Simulation summary

The (11-20) surface of Ga2AsSb (P3m1) (4.2 Å film) was studied in revPBE+D3(BJ) (remark: doubtful: it includes the strain energy of another functional's geometry), where its surface energy γ equals 0.63 J m⁻².
Al$_{2}$As$_{2}$GaIn$_{3}$Sb$_{4}$ (Cm) was studied in MACE-MPA-0 (machine-learned potential), where its enthalpy of formation equals -0.19 eV atom⁻¹.
Within PBE, CoPtSi$_{2}$ (P2$_{1}$) is found to have a density of states within about 0.2 eV of the Fermi energy of 0.404 states/eV per atom.
CdMgO$_{4}$Zn$_{2}$ (Pm) was studied in SevenNet-0 (machine-learned potential), where its enthalpy of formation equals -1.64 eV atom⁻¹.